First-principles data

r²SCAN predicts that yttrium incorporated on the scandium sublattice (Y(Sc)) (next to 2 Hf and 10 Sc) in Hf2Sc7 (P-31m) (with 14.3% yttrium) has an electronic density of states near the Fermi level (within about 0.4 eV) of 1.462 states/eV per atom.
optB88-vdW predicts that Pt9ZnIn2 (P4/mmm) has an electronic density of states near the Fermi level (within about 0.4 eV) of 0.715 states/eV per atom.
HISS gives W4VSi3 (I4/mcm) an electronic density of states near the Fermi level (within about 0.4 eV) of 0.362 states/eV per atom.
HSE predicts that tin incorporated on the aluminum sublattice (Sn(Al)) in AlCr3Nb2 (R-3m) (on 1 of 4 sublattice sites) has an electronic density of states near the Fermi level (within about 0.4 eV) of 0.429 states/eV per atom.
GGA-PBEsol predicts that Sn substituting for In in MgHf4InC2 (P-6m2) (1 in 4) has an electronic density of states near the Fermi level (within about 0.4 eV) of 0.467 states/eV per atom.
OFR2 predicts that RhFe7 (Im-3m) has an electronic density of states near the Fermi level (within about 0.4 eV) of 0.859 states/eV per atom, a spin polarisation of the electronic states near the Fermi level of -8.22 % and a largest local magnetic moment (spin contribution) of 2.677 μB.
r2SCAN+D3(BJ) predicts that Rh2B (Pnma) has an electronic density of states near the Fermi level (within about 0.4 eV) of 0.720 states/eV per atom.
r²SCAN predicts that InSb (Cmcm) has an electronic density of states near the Fermi level (within about 0.4 eV) of 0.376 states/eV per atom.
r²SCAN predicts that a neutral zinc-on-copper antisite (Zn(Cu)) in Al2ZnCu4Mn (P4/mmm) (32-atom supercell) has an electronic density of states near the Fermi level (within about 0.4 eV) of 0.310 states/eV per atom, a spin polarisation of the electronic states near the Fermi level of -20.36 %, a total spin moment m_s of the cell of 14.48 μB and a largest local magnetic moment (spin contribution) of 3.673 μB.
GFN1-xTB (tight binding) gives a neutral S vacancy (site 6 of 10) in TaMo4S10 (Cm) (30-atom cell) an electronic density of states near the Fermi level (within about 0.4 eV) of 0.397 states/eV per atom.
HISS predicts that Sn3Ge2Si7 (Cm) (remark: doubtful: the average over energy may be far from the value at the Fermi level itself, and can even change the other way) has an electronic density of states near the Fermi level (within about 0.4 eV) of 0.020 states/eV per atom.
GGA-PBEsol gives GaZn3Au4Sr2 (C222) an electronic density of states near the Fermi level (within about 0.4 eV) of 0.423 states/eV per atom.
HSEsol gives Bi3Ca5 (P63/mcm) an electronic density of states near the Fermi level (within about 0.4 eV) of 0.230 states/eV per atom.
r²SCAN predicts that a neutral Nb-on-Hf antisite in Hf2TiNbSi8 (C222) (36-atom cell) has an electronic density of states near the Fermi level (within about 0.4 eV) of 0.242 states/eV per atom.
r²SCAN gives Ag5Ge2O6 (P-31m) an electronic density of states near the Fermi level (within about 0.4 eV) of 0.133 states/eV per atom.
GGA-PBEsol predicts that Cu2PdNi5Mn4 (I4mm) has an electronic density of states near the Fermi level (within about 0.4 eV) of 0.670 states/eV per atom, a spin polarisation of the electronic states near the Fermi level of -0.25 %, a largest local magnetic moment (spin contribution) of 3.374 μB and a ΔE_mix vs. P4/mmm Mn2Pd3Cu and P4/mmm Mn2Ni3Cu of 21.48 meV/atom.
HSE12s gives GaB4P4Sb (Imm2) an electronic density of states near the Fermi level (within about 0.4 eV) of 0.011 states/eV per atom.
r²SCAN gives gold incorporated on the niobium sublattice (Au(Nb)) (11-fold site) in Nb5Si3 (Fmmm) (on 1 of 20 sublattice sites) an electronic density of states near the Fermi level (within about 0.4 eV) of 0.392 states/eV per atom.
r²SCAN predicts that a neutral missing lithium atom (v(Li)) in Ga2RhLi (Fm-3m) (64-atom supercell) has an electronic density of states near the Fermi level (within about 0.4 eV) of 0.353 states/eV per atom.
r²SCAN gives a neutral Si vacancy in Sc4Si3 (I-43d) (28-atom cell) an electronic density of states near the Fermi level (within about 0.4 eV) of 0.668 states/eV per atom.
BEEF-vdW gives a neutral missing titanium atom (v(Ti)) (site 3 of 3) in Ti5W3Si8 (Pmm2) (32-atom supercell) an electronic density of states near the Fermi level (within about 0.4 eV) of 0.580 states/eV per atom.
GGA-PBEsol gives indium incorporated on the rhodium sublattice (In(Rh)) in RhTi2 (I4/mmm) (with 5.56% indium) an electronic density of states near the Fermi level (within about 0.4 eV) of 0.644 states/eV per atom.
GGA-PBEsol gives beryllium incorporated on the ruthenium sublattice (Be(Ru)) in orthorhombic RuB2 (on 1 of 8 sublattice sites) an electronic density of states near the Fermi level (within about 0.4 eV) of 0.246 states/eV per atom.
TM gives Al2LaBaO6 (P4/mmm) an electronic density of states near the Fermi level (within about 0.4 eV) of 0.627 states/eV per atom.